Calculated properties

According to LC-ωPBE-D3(BJ)/SMD//B3LYP-D4 with no outer waters, the reaction [MoO$_{2}$(H$_{3}$SiO$_{4}$)(OH)(H$_{2}$O)$_{2}$] + H$_{4}$SiO$_{4}$ ⇌ [MoO$_{2}$(H$_{3}$SiO$_{4}$)$_{2}$(H$_{2}$O)$_{2}$] + H$_{2}$O in aqueous solution (ligand, in any protonation state: silicate) (remark: not checked against measurements, and ωB97M-V/SMD's mean absolute error on binding constants is 8.1 log units) has a log10 of the equilibrium constant at 25 °C of 0.1.
According to r2SCAN+rVV10//rev-vdW-DF2, the elementary step CH$_{3}$CH$_{2}$OH* + O* → CH$_{3}$CH$_{2}$O* + OH* on W(110) (remark: not checked against measurements) has a reaction energy (each species adsorbed separately) of -0.31 eV.
At the r2SCAN+rVV10 level, Ti adatom on free-standing 1L 1H-WSe$_{2}$ with a V_W + 3V_Se defect complex of adjacent sites, cut from the upper face (remark: not checked against measurements; assumes that the spin changes freely; leaving the opening costs more) shows a barrier to pass through the sheet from where it lands (from above) of 0.11 eV and a barrier to pass through the sheet from where it lands (from below) of 0.00 eV.
According to rev-vdW-DF2//r2SCAN+rVV10, the ligand transfer F* + BCl3 → Cl* + BFCl2, which hands Cl to a top Zr atom (originally bonded to 5 F and 3 O) on fluorinated monoclinic ZrO2(-111), with 18.0 F per nm² (1.33 nm² cell) (remark: not checked against measurements; the starting site has a lower form; the surface is metastable, as it has a lower form) has an adsorption energy before reaction (negative if bound) of -0.33 eV, a reaction energy (from the separated reactants to the separated products) of -0.15 eV and a reaction energy (from the separated reactants to the adsorbed products, before desorption) of 0.21 eV.
At the optB88-vdW//rev-vdW-DF2 level, CH$_{2}$NH(a) → CHNH(a) + H(a) on the Si-terminated (10-12) face of NbSi$_{2}$ (remark: the same calculation in rev-vdW-DF2 missed its lab check) shows an activation barrier from the adsorbed reactant of 0.70 eV and an energy of the transition state relative to the gas-phase reactant of -1.17 eV.
According to rev-vdW-DF2, Al(CH3CH(CH2)CH3)(dmap) adsorbed on Al-terminated θ-CuAl2(001) (dmap: 1-dimethylamino-2-propoxide) (remark: this method missed its lab check) has a formation energy (against Al(s), CH4(g), H2O(g), NH3(g) and H2(g)) of 4.01 eV.
At the r2SCAN ΔSCF on r2SCAN+rVV10 geometries level, a Mo atom (in C6MoO6; bonded to 6 C) of reacted Mo(CO)6 (turned into C6H2MoNO6 (with NH2 from the slab, on Si)) on amorphous Si3N4 with 4.3 NH2 and 4.3 NH per nm² (coverage 0.86 per nm²) (remark: its lab check passed, but had no case like this; one small patch, and a learned potential made the glass; the surface is metastable, as it has a lower form; its calibration, in a metal, may not carry over; other products may be lower; less sure for a transition metal in a compound) shows a core-level Mo 3d5/2 binding energy (from the vacuum level of the adsorbate-free surface, calibrated to one measured line) of 232.08 eV.
According to HSE06 + Boltzmann transport with a constant mean free path, LuRu$_{2}$Si$_{2}$ [I4/mmm] (r2SCAN-optimized geometry) (remark: the same calculation in r2SCAN missed its lab check) has an ordinary weak-field Hall coefficient at 295 K (negative if electron-like) (field along a) of 2.01 ×10⁻¹⁰ m³/C, an ordinary weak-field Hall coefficient at 295 K (negative if electron-like) (field along c) of 0.404 ×10⁻¹⁰ m³/C and an ordinary weak-field Hall coefficient at 295 K (negative if electron-like) (averaged over directions) of 1.48 ×10⁻¹⁰ m³/C.
According to LAK on r2SCAN geometries, an H atom (of a hydroxyl; nearest O at 0.965 and 2.66 Å; its O has Zn at 2.04 Å (which has 4 O), In at 2.20 Å (6 O), Zn at 2.25 Å (4 O)) at interstitial H (charge +1; as a hydroxyl; nearest metals Zn at 2.6 Å, In at 2.7 Å, Zn at 2.8 Å, In at 2.9 Å and In at 3.2 Å) in non-crystalline In-Zn oxide of metal composition In:Zn = 5:1 (remark: such values missed their lab check, which had only other elements; a learned potential made the glass) has a quadrupole coupling C_Q of ²H of 0.309 MHz and a field-gradient asymmetry η of 0.04.
At the HSE06 level, Mn on Ga's site in InGaZnO4 [P2/m] (Ga and Zn ordered in rows, charge 0, spin 2, about Cs symmetry, nucleus: Ga with 5 O at 1.90 to 2.08 Å, 3.03 Å from the atom with the most spin) (remark: the isotropic part lacks core polarization) shows a principal ⁶⁹Ga hyperfine value (smallest in size) of 14.6 MHz, a principal ⁶⁹Ga hyperfine value (middle in size) of 14.7 MHz and a principal ⁶⁹Ga hyperfine value (largest in size) of 17.6 MHz.
At the r2SCAN level, zinc-blende SiC (3C, F-43m) with 3.12% B substitution on the C sublattice (1.5×10²¹ dopants/cm³) (neutral dopants in a periodic supercell, undoped r2SCAN lattice parameters, without SOC) (remark: not checked against measurements; the mass is rough, as the band is strongly mixed) shows a band velocity relative to the undoped band's (corrected for the array's band folding, at the Fermi surface) of 0.97.
At the LAK on r2SCAN geometries level, an O atom (bonded to 1 Ga and 3 Zn; 2.97 Å from the defect) at an O vacancy holding one H (charge +1; as H on metal; the missing O was bonded to 1 Ga and 3 Zn; nearest metals Zn at 1.8 Å, Zn at 1.9 Å, Zn at 2.3 Å, Ga at 2.8 Å and Zn at 3.3 Å) in In-Ga-Zn oxide (amorphous, 1:3:6 metal atomic ratio) (remark: such values missed their lab check; a learned potential made the glass) shows a quadrupole coupling C_Q of ¹⁷O of 3.08 MHz.
According to PBEsol, TiO$_{2}$ in the rutile structure with Ti partially replaced by Al and Ta (1 and 1, respectively, in 8 formula units) (most energetically favorable configuration examined, (110) film with 0% biaxial misfit strain, symmetry Cm, ideal rutile parent-cell axes a ≤ b) (remark: the same calculation in PBEsol on the r2SCAN+rVV10 structure missed its lab check; for one orientation of the dopants) has an optical permittivity along a of 6.40, an optical permittivity along b of 6.40 and an optical permittivity along c of 7.46.
At the ωB97X-D3(BJ) level, gaseous TaCl4(OAc) (name: (acetato)tetrachlorotantalum) shows a Hirshfeld charge on the Ta atom of 0.65 e, a least positive Hirshfeld charge on one Cl atom of -0.17 e, a most positive Hirshfeld charge on one Cl atom of -0.11 e and a Hirshfeld charge on the acetato ligand of -0.10 e.
At the r2SCAN+rVV10 level, isolated Li atom on a suspended pristine 1H-WSe$_{2}$ monolayer (at the first-order saddle point of the penetration path) shows a deformation energy of the sheet of 2.33 eV.
At the DD-r2SCAN level, the Na$_\text{i}$-Zn$_\text{Si}$ complex in diamond cubic Si (energetically preferred configuration in each charge state) shows a lowest principal value of the elastic dipole (positive if it expands the crystal) (charge 0) of 5.9 eV, a middle principal value of the elastic dipole (positive if it expands the crystal) (charge 0) of 12.1 eV and a highest principal value of the elastic dipole (positive if it expands the crystal) (charge 0) of 12.8 eV.